reaction AlH(CH3)2* → Al(CH3)2* + H* on Al-terminated γ-TiAl(110) precovered with 17.5 Al per nm², in-plane cell area 1.37 nm² / rev-vdW-DF2 (remark: this method missed its lab check on clean surfaces' barriers) / transition-state energy referenced to the vapour-phase reactant -0.86 eV / transition-state destabilisation relative to the clean surface, both energies referenced to the gas (positive = less stable) 0.69 eV
OH-terminated α-cristobalite SiO2(101) with 4.9 single Si-OH groups per nm², band of the La-O stretch of O bonded to Hf and La (mixed with the skeletal bend at Hf bonded to three N and O; 2 modes per cell) at the reacting site after the step La-O-H* + Hf(NMe2)4 → La-O-Hf(NMe2)3* + HNMe2 (earlier: LaCp3 binds at O-H and loses Cp as CpH, then H2O replaces the grafted group's Cp with OH, releasing CpH (twice)), in-plane cell area of 1.6 nm² / GGA-PBEsol (remark: such values missed their lab check in r2SCAN+rVV10; another conformer than in r2SCAN+rVV10; other bonds also changed, which the equation doesn't show; the product may have lower forms; less sure, as it couples to atoms that were held) / harmonic vibrational frequency (intensity-weighted average) 442 cm⁻¹
reaction H2* + Cl* → HCl* + H* on Al/Ir-terminated IrAl(110) precovered with 7.8 Cl per nm², in-plane cell area 1.02 nm² / optB88-vdW//rev-vdW-DF2 (remark: not checked against measurements; the layer rearranges into a higher form than its reference, and a lower one may exist) / energy of reaction with all species adsorbed separately -0.42 eV
Zn-Hf co-doped h-BN-like AlN (8.33% Zn, 8.33% Hf of cation sites), constrained to be planar, pinned to the wurtzite polymorph's (0001) surface mesh, biaxial in-plane strain of -2%, cation disorder from a single Al40Zn4Hf4N48 SQS / r2SCAN+rVV10 / Bader charge of Al (average) 2.52 e / Bader charge of Zn (average) 1.10 e / Bader charge of Hf (average) 2.32 e / Bader charge of N (average) -2.39 e
O adatom on Ru(0001) precovered with 2.9 PF3 per nm², in-plane cell area 1.02 nm² / rev-vdW-DF2 (remark: this method missed its lab check on clean surfaces) / formation energy ΔEf with respect to gaseous H2O and H2 -0.58 eV / ΔΔE_ads vs. clean surface (positive = weaker binding) 0.05 eV
C (space group Fd-3m), O on C's site next to Sn on C's site, charge +1, spin 1/2, about Cs symmetry, nucleus: C with 4 C at 1.53 to 1.54 Å, 3.7 Å from the atom with the most spin, mean of 2 alike / DD-PBE0 on HSE06 geometries / isotropic HFCC for ¹³C 11.0 MHz / ¹³C anisotropic hyperfine parameter b (A∥ = a + 2b) 1.58 MHz / Voronoi atomic spin population ρ 0.011 electrons
4H-SiC (space group P63mc), C on Si's site next to Si on C's site, in its lowest form at each charge / r²SCAN (remark: not checked against measurements) / lowest eigenvalue of the elastic dipole tensor in charge state 0 (positive for lattice expansion) 6.4 eV / intermediate principal elastic dipole component, charge 0 (sign convention: positive = expansive) 6.9 eV / P1 in the 0 charge state (elastic dipole principal values ordered P1 ≥ P2 ≥ P3, positive for dilatation of the crystal) 7.5 eV
aqueous cleavage of the Si-Si bond of SiF3-SiH2BH3⁻ (a cluster model of boron-doped silicon) by F⁻, extra explicit waters: 3, etchant: 1 M, mechanism: associative / LC-ωPBE-D3(BJ)/SMD//B3LYP-D4 (remark: this method missed its lab check; continuum solvation is poor at so high a charge; a lower path may exist) / Gibbs free energy barrier at 25 °C (largest rise from the reactants or any preceding minimum) 139.1 kJ/mol / base-10 logarithm of the per-bond Eyring rate in s⁻¹ at 25 °C and an etchant concentration of 1 mol L⁻¹ -11.6
In-Ga-O in the amorphous phase (In:Ga at. ratio 3:1), O atom (bonded to 2 In and 1 Ga; to 3 In and 1 Ga without the defect; 3.56 Å from the defect) at an O vacancy holding two H (charge +2; as one H on metal and a hydroxyl; the missing O was bonded to 4 In; nearest metals In at 2.2 Å, In at 2.2 Å, In at 2.2 Å, In at 2.7 Å and In at 3.8 Å) / r²SCAN (remark: such values missed their lab check; a learned potential made the glass) / nuclear quadrupole coupling constant C_Q of ¹⁷O 2.97 MHz / EFG asymmetry parameter η 0.83
Ge(100)-(2×1):I with one I per dimer atom, etch step (*Ge)2(*GeI)GeI + HI(g) → (*Ge)2GeI2 + *GeHI (HI breaking the Ge-Ge dimer bond), simulation cell of 1.28 nm² / r2SCAN+rVV10 (remark: its k-points omit Γ, so the gap may be too wide) / vacuum-aligned HOMO level of the starting slab -5.55 eV / E_LUMO (slab, before reaction, vs. vacuum) -4.42 eV
hydroxylated α-Al2O3(0001) with a bridging OH density of 15.3 nm⁻², band of the Al-O stretch of OH bonded to two Al (the higher in wavenumber of 2 such; one mode per cell) at the reacting site after the step O-SiMe3* + TiCl4 → O-TiCl3* + SiMe3Cl (earlier: SiMe3(NMe2) binds at O-H and loses NMe2 as HNMe2), in-plane cell area of 1.4 nm² / rev-vdW-DF2 (remark: the product may have lower forms) / mean bond length ⟨r⟩ of the stretching bonds 1.810 Å
Ta/Au(111) (single adatom, 1.5% biaxial tensile strain) / r2SCAN+rVV10 (remark: the adatom is metastable, as it's lower once it enters or rearranges the surface) / nearest-neighbour distance to Au at the preferred adsorption site 2.48 Å / adsorption height at the most stable site, measured from the clean surface's topmost atom 1.42 Å / Bader charge at the lowest-energy site 1.35 e / size of the adatom's Hirshfeld spin moment at its lowest-energy binding site 1.06 Bohr magnetons
clean (001) face of HfO2 in the monoclinic phase, F atom (in F4Mo; bonded to Mo, and to Hf of the surface) of reacted MoF6 (split into F4Mo (on Hf and O) and 2 × F (on Hf)), areal coverage of 0.95 per square nanometer / HSE06 ΔSCF on r2SCAN+rVV10 geometries (remark: its lab check passed, but had no case like this; the surface is metastable, as it has a lower form; other products may be lower) / binding energy Eb of the fluorine 1s level with respect to the vacuum level of the surface without adsorbates (calibrated to one measured line) 691.42 eV
In-Ga-O in the amorphous phase (In:Ga at. ratio 1:2), In atom (with a share of the trapped electrons; neighbours O at 2.12, 2.18, 2.20 and 2.26 Å; nearest metal In at 2.92 Å; 3.71 Å from the defect) at interstitial H (charge -1; as a hydroxyl; nearest metals In at 2.5 Å, In at 2.5 Å, In at 2.5 Å, Ga at 2.9 Å and Ga at 3.1 Å) / r²SCAN (remark: not checked against measurements; a learned potential made the glass; metals trap two of the electrons, and in HSE06 such forms are almost never as stable as charge +1; includes a lasting rearrangement of the glass; without the cell's charged background, about 0.2 eV higher per unit of positive charge; with the core hole its sign may differ) / initial-state In 1s binding energy relative to the average for indium in the defect-free film 0.28 eV / ΔEB(In 1s, initial state) with respect to the same site in the defect-free cell 0.41 eV
reaction 1/4 [CuCl]4(g) + 1/2 HCOOH(g) → Cu(s) + 1/2 CO2(g) + HCl(g) / ωB97M(2) with measured sublimation enthalpies (remark: the same calculation in ωB97M-V missed its lab check) / reaction enthalpy at 298 K 0.15 eV
GaAs (gallium(III) arsenide) (space group F-43m), ordered alloy with manganese at a site fraction x = 1/8 on the gallium sublattice, Ga7MnAs8 (F-43m), uncharged cell, pure shear stress on (111) along [11-2], other stresses zero / RPBE (remark: not checked against measurements; earlier instabilities weren't tested) / ideal shear strength (first maximum of the true stress) 4.56 GPa / engineering shear strain γm corresponding to the stress maximum 31.5 % / Δτ_ideal/τ_ideal(pure host) -13.9 %
HfZrO4 (hafnium zirconate) (space group Pc), F(O)–W(Hf) center, polar orthorhombic phase, Hf and Zr in alternate (001) planes, charge +1, spin 1, on the O site with 2 Hf and 1 Zr at a mean 2.11 Å, about C1 symmetry, nucleus: Zr with 7 O at 2.03 to 2.29 Å, 3.38 Å from the atom with the most spin / HSE (remark: not checked against measurements) / CQ(⁹¹Zr) 22.4 MHz / EFG asymmetry parameter η 0.47
Al(C2H5)Cl2* splitting into AlCl2* and C2H5* on the (110) facet of D0₂₃-ZrAl3, Al-terminated / harmonic transition-state theory on RPBE//rev-vdW-DF2 (remark: no saddle was found on the path) / decadic logarithm of the forward rate coefficient in s⁻¹ at 200 °C 8.7 / decadic logarithm of the forward rate coefficient in s⁻¹ at 300 °C 9.5 / decadic logarithm of the forward rate coefficient in s⁻¹ at 400 °C 10.1 / log10 of the site-normalized backward rate constant in s⁻¹ at unit coverages, 300 °C 10.2 / log10 of the reactive uptake coefficient per gas-surface collision at T = 300 °C -0.1
interstitial B at the coincidence interface of C54 TiSi2(001) with N-terminated wurtzite AlN(000-1), solute coverage of one atom per 0.79 nm², surface unit cells matched 4:9, relative rotation 0.1°, 2.5% and 1.9% strain on AlN, a < b < c setting / RPBE (remark: the same calculation in r2SCAN missed its lab check; an idealized interface, with no sites tried inside the AlN; the fracture surfaces are metastable; the conductor would break within itself first) / free-surface minus interface segregation energy per solute atom (Rice-Wang, negative = embrittling), with the solute on the TiSi2 fracture surface 0.69 eV
initially bare TiN(100), after adding 8.4 Cl per nm², one impact of a neutral 25 eV Ar atom, incident along the normal, aimed at a point 0.1 Å from the highest atom, which is Cl, on a line that passes 0.10 Å from Cl 2.2 Å above the top and 0.10 Å from Ti at the top, slab at 0 K, depths below the host's highest atom, negative above it / r2SCAN molecular dynamics (remark: one trajectory, not a mean) / nearest-neighbor distance dNN of the projectile at 1.2 fs 3.67 Å / nearest-neighbor distance dNN of the projectile at 7.1 fs 3.02 Å / nearest-neighbor distance dNN of the projectile at 13.1 fs 2.38 Å / nearest-neighbor distance dNN of the projectile at 19.4 fs 1.80 Å / nearest-neighbor distance dNN of the projectile at 26.1 fs 1.59 Å / nearest-neighbor distance dNN of the projectile at 35.5 fs 2.05 Å
beta-gallia, point defect Bi(Ga), oct. Ga site, uncharged, defect conc. 1E20/cm³, direction-averaged / PBEsol (partly with r2SCAN force constants) + T-matrix and Boltzmann transport (remark: the same calculation in r2SCAN missed its lab check) / lattice contribution to thermal conductivity at room temperature including boundary scattering with Lb = 20 nm 4.78 W/m·K / lattice contribution to thermal conductivity at room temperature including boundary scattering with Lb = 100 nm 6.75 W/m·K / lattice contribution to thermal conductivity at room temperature including boundary scattering with Lb = 1000 nm 9.08 W/m·K
isolated GeO2(001) slab of 6 cation planes built from the α-PbO2-like Pbcn phase, 2 H2O adsorbed per side per 46 Å², (2×1) surface unit cell, indices of the 4.3 × 5.3 × 4.8 Å bulk cell / PBEsol on r2SCAN+rVV10 geometries (remark: not checked against measurements) / formation energy from bulk rutile (P42/mnm) and free H2O molecules at 0 K 172.4 meV per cation / bulk energy difference ΔE (parent crystal minus P42/mnm rutile) 98.0 meV per cation
gaseous BCpMe2, name: (cyclopentadienyl)dimethylborane / ωB97X-D3(BJ) / Hirshfeld charge of the boron atom 0.19 e / Cp ligand charge (Hirshfeld) -0.05 e / Hirshfeld partial charge on each Me ligand -0.08 e
Ga-Zn-O in the amorphous phase (Ga:Zn at. ratio 1:1), Zn atom (bonded to 4 O at 1.91 to 2.31 Å), pristine, quenched model 3 / LAK on r2SCAN geometries (remark: such values missed their lab check; a learned potential made the glass) / ⁶⁷Zn C_Q 37.1 MHz
free-standing (-111) slab of monoclinic (P21/c) HfO2 with 6 cation layers, 2 Hf of the second cation layer replaced by In, with 1 O vacancy, per 44 Å² cell, no adsorbates / r2SCAN on r2SCAN+rVV10 geometries (remark: not checked against measurements; includes a move of the O vacancy to the surface) / solution energy per indium atom from bixbyite In2O3, releasing monoclinic HfO2 0.752 eV per In / E_vac offset change vs. undoped film (dopant-side face − far face) -0.82 eV
Si0.5Ge0.5(100)-(2×1):H (one H per dimer atom), etch step (*Ge)(*Si)(*SiH)GeF + HF(g) → (*Si)(*SiH)GeF2 + *GeH (HF breaking the Ge-Ge back bond), initial Ge coordination: F 1.77, Si 2.40, Si 2.47, Ge 2.44 Å, 2.44 Å bond broken, cell area 1.22 nm² / r2SCAN+rVV10 (remark: one random arrangement of the alloy) / Ge-F distance at the transition state (a bond that the reaction forms) 2.00 Å / Ge-H distance at the transition state (a bond that the reaction forms) 1.85 Å / fluorine–hydrogen separation in the transition state for the bond that breaks 1.14 Å / TS bond distance of the Ge–Ge bond cleaved in the reaction 2.98 Å / lower bound for the imaginary wavenumber at the transition state 663 cm⁻¹
amorphous Ta2O5, reaction Ta-O + HBr → Ta-Br + H-O of one molecule with one Ta-O bond, at one 2.01 Å bond picked for a low transition state, with the attacked Ta bonded to 5 O, and the leaving O to 3 Ta at angles of 100° and 141° to the bond / rev-vdW-DF2 on r2SCAN+rVV10 geometries (remark: not checked against measurements; a learned potential made the glass; the search is unsure in glasses with a metal) / energy of the molecular precursor state relative to the gas-phase molecule plus the empty glass 0.39 eV
a Si vacancy near the interface of SiO2 on 4H-SiC(1-100), 3.8 Å into the 4H-SiC from interface 2, at a site bonded to 4 C / HSE (remark: one site in one model; this method missed its lab check) / C-13 A_iso for the atom with the most unpaired spin in the -2 charge state 69.7 MHz
reaction Al(Me-amd)Cl2* → Al(Me-amd)Cl* + Cl* on Al/Cu-terminated η2-CuAl(001) (axes b < c < a), Me-amd: N,N'-dimethylacetamidinate / RPBE//rev-vdW-DF2 / transition-state energy relative to the adsorbed reactant 0.48 eV / transition-state energy referenced to the vapour-phase reactant -0.11 eV
reaction Pt(CH3)2(cod)* → Pt(cyclo[CH2CH2CHCHCH2CHCHCH])(CH3)2* + H* on Pt(111), cod: 1,5-cyclooctadiene / harmonic transition-state theory on RPBE//rev-vdW-DF2 (remark: it probably has a faster way to split) / log10 of the reactive uptake coefficient per gas-surface collision at T = 300 °C -11.4
amorphous mixed oxide of indium, gallium and zinc in the atomic proportions 3:2:1, O atom (neighbours Ga at 1.89 Å (which has 4 O), In at 2.22 Å (6 O), Zn at 2.25 Å (5 O), In at 2.46 Å (6 O), In at 2.54 Å (4 O); 3.01 Å from the defect) at an O vacancy (charge 0; the missing O was bonded to 1 In, 1 Ga and 1 Zn; nearest metals In at 1.8 Å, Ga at 2.5 Å, Zn at 2.6 Å, Zn at 2.7 Å and In at 3.3 Å) / r²SCAN (remark: not checked against measurements; a learned potential made the glass; it may ionize in a larger cell; with the core hole its sign may differ) / initial-state O 1s binding energy relative to the average for oxygen in the defect-free film 0.08 eV / ΔEB(O 1s, initial state) with respect to the same site in the defect-free cell -0.41 eV
clean CoSi2(111) with the surface stacking sequence Si/Co/Si, Cl atom (bonded to Al, and to Si of the surface; one of 2 alike) of intact adsorbed AlMeCl2, areal coverage of 0.91 per square nanometer / r2SCAN ΔSCF on r2SCAN+rVV10 geometries (remark: not checked against measurements; at best metastable, as a reacted form is lower) / core-level Cl 2p3/2 binding-energy shift (relative to Cl bonded to Al in gaseous AlMeCl2, after adding the adsorbate-free surface's work function) -1.59 eV / initial-state part of the Cl 2p3/2 shift (relative to Cl bonded to Al in gaseous AlMeCl2, after adding the adsorbate-free surface's work function) 1.37 eV / final-state (screening) part of the Cl 2p3/2 shift (relative to Cl bonded to Al in gaseous AlMeCl2, after adding the adsorbate-free surface's work function) -2.96 eV